According to r2SCAN+rVV10, GaCrSe3 (Cmc21) has a highest phonon frequency of 303 cm-1, a highest longitudinal phonon frequency at gamma of 303 cm-1, a mean phonon frequency of 174 cm-1, a Debye temperature of the mean phonon frequency of 334 K, a widest phonon gap of 17 cm-1 and a zero point energy of 32.4 meV/atom.
According to r2SCAN+rVV10, CuAsO₄ (#12) has a highest phonon frequency of 755 cm-1, a highest longitudinal phonon frequency at gamma of 752 cm-1, a mean phonon frequency of 436 cm-1, a Debye temperature of the mean phonon frequency of 837 K, a widest phonon gap of 0 cm-1 and a zero point energy of 81.1 meV/atom.
According to DFT-r2SCAN, CaPd(BO₃)₂ (#148) has a highest phonon frequency of 1336 cm-1, a highest longitudinal phonon frequency at gamma of 1336 cm-1, a mean phonon frequency of 538 cm-1, a Debye temperature of the mean phonon frequency of 1031 K, a widest phonon gap of 252 cm-1 and a zero point energy of 100.0 meV/atom.
At the DFT-r2SCAN level, Lu₂CdS₄ (#227) shows a highest phonon frequency of 349 cm-1, a mean phonon frequency of 182 cm-1, a Debye temperature of the mean phonon frequency of 350 K, a widest phonon gap of 31 cm-1, a zero point energy of 33.9 meV/atom and an isochoric specific heat at 298 K of 0.274 J/(g K).
At the DFT-r2SCAN level, YZr₂F₁₁ (#72) shows a highest phonon frequency of 668 cm-1, a highest longitudinal phonon frequency at gamma of 664 cm-1, a mean phonon frequency of 280 cm-1, a Debye temperature of the mean phonon frequency of 538 K, a widest phonon gap of 52 cm-1 and a zero point energy of 52.2 meV/atom.
According to r2SCAN+rVV10, TlAgI₂ (#140) has a highest phonon frequency of 133 cm-1, a mean phonon frequency of 62 cm-1, a Debye temperature of the mean phonon frequency of 119 K, a widest phonon gap of 0 cm-1, a zero point energy of 11.5 meV/atom and an isochoric specific heat at 298 K of 0.175 J/(g K).
At the DFT-r2SCAN level, Cu₂C₂N₃H₂Br₂ (#15) shows a highest phonon frequency of 3278 cm-1, a mean phonon frequency of 714 cm-1, a Debye temperature of the mean phonon frequency of 1369 K, a widest phonon gap of 1734 cm-1, a zero point energy of 132.7 meV/atom and an isochoric specific heat at 298 K of 0.453 J/(g K).
At the r2SCAN+U level, Sr4NiO6 (R-3c) shows a highest phonon frequency of 552 cm-1, a highest longitudinal phonon frequency at gamma of 552 cm-1, a mean phonon frequency of 290 cm-1, a Debye temperature of the mean phonon frequency of 557 K, a widest phonon gap of 25 cm-1 and a zero point energy of 54.0 meV/atom.
At the r2SCAN+U level, murdochite-type Mg₆MnO₈ shows a highest phonon frequency of 702 cm-1, a highest longitudinal phonon frequency at gamma of 698 cm-1, a mean phonon frequency of 412 cm-1, a Debye temperature of the mean phonon frequency of 790 K, a widest phonon gap of 0 cm-1 and a zero point energy of 76.5 meV/atom.
At the DFT-r2SCAN level, La2Cr3O12 (Fddd) shows a highest phonon frequency of 1029 cm-1, a highest longitudinal phonon frequency at gamma of 1029 cm-1, a mean phonon frequency of 393 cm-1, a Debye temperature of the mean phonon frequency of 753 K, a widest phonon gap of 339 cm-1 and a zero point energy of 73.0 meV/atom.
According to DFT-r2SCAN, Zr₉V₄S (#63) has a highest phonon frequency of 312 cm-1, a mean phonon frequency of 150 cm-1, a Debye temperature of the mean phonon frequency of 289 K, a widest phonon gap of 59 cm-1, a zero point energy of 28.0 meV/atom and an isochoric specific heat at 298 K of 0.315 J/(g K).
According to DFT-r2SCAN, dolomite-type BaSn(BO₃)₂ has a highest phonon frequency of 1383 cm-1, a highest longitudinal phonon frequency at gamma of 1383 cm-1, a mean phonon frequency of 506 cm-1, a Debye temperature of the mean phonon frequency of 970 K, a widest phonon gap of 231 cm-1 and a zero point energy of 94.0 meV/atom.